Calculated properties

Task: estimate the one-shot HSE06 on r²SCAN+rVV10 orbitals and geometries result for a substrate-free Hf0.5Zr0.5O2 film with a thickness of 8 cation layers, cut parallel to the (110) plane of the polar Pca21 crystal ([001] polar axis, Hf and Zr on alternating atomic planes, HCl adsorbed on both surfaces at 3 per 37 Å² each) (remark: not checked against measurements; sensitive to the arrangement of H; the k-mesh can miss a band edge).
Answer: IP (average of both sides) 8.84 eV, EA (average of both surfaces) 3.62 eV and calculated electronic band gap (counting any surface states) 5.22 eV

Task: estimate the CCSD(T)//ωB97X-D3(BJ) result for the electron-attachment-induced cleavage of vapor-phase SnHBr3 into neutral SnHBr2 and the atomic bromine anion (remark: not checked against measurements).
Answer: 0 K thermochemical threshold energy -0.10 eV